Computed values

Formula; Space group; Method; Result; observed
Fr2LiMnH6; P-3m1, no. 164; r2SCAN shifted to the HSE06 gap; "real part of the refractive index at 589 nm with the electric field perpendicular to c 1.81; n_c(589 nm) 1.80"; -
GdPoCl; P4/nmm; r2SCAN+rVV10; "d_NN(Gd–Cl) 2.92 Å; d_NN(Gd–Po) 3.30 Å"; -
YPt5Si2; Immm, no. 71; DFT-r2SCAN; "electric field gradient (EFG) V_zz at yttrium nuclei 5.86 ×10²¹ V/m²; EFG asymmetry (Y) 0.31; electric field gradient (EFG) V_zz at silicon nuclei 3.71 ×10²¹ V/m²; EFG asymmetry (Si) 0.31"; -
AgAlTeS; I2_12_12_1, no. 24; DFT-r2SCAN; r2SCAN-calculated gap in the absence of spin-orbit effects 1.48 eV; -
V5CrGe2; P-4m2, no. 115; DFT-r2SCAN; "average Bader volume of V 11.3 Å^3; average Bader volume of Cr 12.7 Å^3; average Bader volume of Ge 17.7 Å^3"; -
Li3La3InSi2; P-62m, no. 189; DFT-r2SCAN; "number of electrons in occupied 5d states per La atom 2.1; lanthanum 5d band centre (filled states only, Fermi level at zero) -1.48 eV; number of electrons in occupied 4f states per La atom 0.1; lanthanum 4f band centre (filled states only, Fermi level at zero) -0.86 eV; number of electrons in occupied 5s states per In atom 1.3; indium 5s band centre (filled states only, Fermi level at zero) -5.05 eV"; -
(NH4)2VOF4; Pna2_1, no. 33; r2SCAN+U+rVV10; "average Bader volume of N 14.2 Å^3; average Bader volume of H 2.4 Å^3; average Bader volume of V 7.0 Å^3; average Bader volume of O 15.5 Å^3; average Bader volume of F 14.0 Å^3"; -
Ti2NiSb; P2_1/m, no. 11; DFT-r2SCAN; calculated band-gap energy 0.0 eV; -
CaCu(AsO4)(OH); P2_12_12_1, no. 19; DFT-r2SCAN; "∂E_g/∂p -28.0 meV/GPa; calculated derivative of the band gap with respect to ln V 2.56 eV; calculated direct-gap volume deformation potential a_V 2.55 eV; slope of ln(magnetic moment) vs. ln(volume) 0.06; bulk modulus B 91.1 GPa"; -
TaFeCoNi; Pmmm, no. 47; DFT-r2SCAN; "second-order elastic constant C44 151 GPa; second-order elastic constant C55 168 GPa; second-order elastic constant C66 157 GPa"; -
CaAg5Sn2; Immm; DFT-r2SCAN; "reflectance at 450 nm 46 %; reflectance at 550 nm 62 %; reflectance at 633 nm 65 %; reflectance at 650 nm 65 %"; -
Cs2PtHgH6; P-3m1; DFT-r2SCAN; "number of electrons in occupied 5p states per Cs atom 6.0; band center ε_5p − E_VBM of occupied Cs states -7.39 eV; number of electrons in occupied 5d states per Pt atom 8.8; band center ε_5d − E_VBM of occupied Pt states -2.13 eV; number of electrons in occupied 5d states per Hg atom 10; band center ε_5d − E_VBM of occupied Hg states -5.18 eV"; -
Rb2ThCl4F2; C2/m, no. 12; r2SCAN+rVV10; "d_NN(Th–F) 2.15 Å; d_NN(Th–Cl) 2.73 Å; d_NN(Rb–F) 2.80 Å"; -
C10H5Cl4NS2; P2_1, no. 4; r2SCAN+rVV10; formation energy 0.0 eV atom⁻¹; -
CsKSrI4; I4mm; DFT-HSE06; "calculated minimum direct band gap 4.61 eV; calculated SOC-corrected band gap 4.30 eV; calculated E_g^dir (with SOC) 4.30 eV"; -
Ca2MnGaSe5; Cmc2_1, no. 36; DFT-r2SCAN; formation energy -1.4 eV atom⁻¹; -
La3Pd8Ga3; C2/m, no. 12; DFT-r2SCAN; "width of the hyperbolic frequency range 0.00 eV; average interband ε₂ between 800 and 2500 nm 44"; -
FeIrBr6; P-31c, no. 163; r2SCAN+U+rVV10; Fe-site μ_spin magnitude (incl. SOC) 3.98 μ_B; -
SrPd3Bi2; C2/m, no. 12; DFT-r2SCAN; "interband contribution to ε_2 at 3 eV 11; interband contribution to ε_2 at 5 eV 6.6"; -
Hf2Be2Tl; Cmmm, no. 65; DFT-r2SCAN; "bare plasma frequency ω_pl 3.76 eV; rms Fermi velocity ⟨v_F²⟩^(1/2) 4.57 ×10⁵ m/s; figure of merit ρ_0λ 17.2 ×10⁻¹⁶ Ω m²; lowest Drude plasma frequency 2.80 eV; ω_p,max 4.71 eV; ρ_0λ along the best axis 12.5 ×10⁻¹⁶ Ω m²"; -
Ca3ZnGa; Cmcm, no. 63; DFT-r2SCAN; "real part of the relative permittivity at 633 nm -9.1; imaginary part of the dielectric function at 633 nm 8.6"; -
LiNbO3; Pnma, no. 62; DFT-r2SCAN; "Pugh's ductility index (B/G) 1.12; longitudinal speed of sound 7.38 km s⁻¹; sound velocity v_T (shear mode) 4.71 km s⁻¹; Debye sound velocity v_D 5.17 km s⁻¹; Debye temperature (Θ_D) 702 K; κ_ph,min 1.9 W m-1 K-1"; LiNbO3 (R3c): longitudinal speed of sound 6.57 km/s (acoustic velocity for backward Brillouin scattering), transverse speed of sound 3600 m/s (single crystal, quasi-shear wave, about 5 deg from Z axis in Y-Z plane), Debye temperature 583 K (4 to 10 K, calorimetric, niobium-rich crystal, heat capacity)
Zr3N4; R-3m, no. 166; DFT-r2SCAN; formation energy -1.8 eV atom⁻¹; -
L12 TiAl3; -; DFT-r2SCAN; "interband contribution to ε_2 at 0.5 eV 59; interband contribution to ε_2 at 0.75 eV 31; interband contribution to ε_2 at 1 eV 21; interband contribution to ε_2 at 1.25 eV 14; interband contribution to ε_2 at 1.5 eV 12; interband contribution to ε_2 at 2 eV 16"; -